Simulation summary

amorphous InGaZnO4 (cooled at 270 K/ps), Zn atom (bonded to 4 O at 1.94 to 2.04 Å), defect-free, quenched sample 5 | r²SCAN with semicore states (remark: such values missed their lab check; a learned potential made the glass) | ⁶⁷Zn quadrupole coupling constant (C_Q): 27.1 MHz